First-principles data

bare W(110), ordered monolayer of the thiol C11H24S (R-SH → RS* + ½ H2, R = undecyl), 4.04 molecules per nm², 2 per cell
functional: rev-vdW-DF2
number of gauche bonds in the tails: 0 per cell
mean number of bonds to the surface: 3 per molecule
mean bond length from the molecule's S to the surface's W: 2.47 Å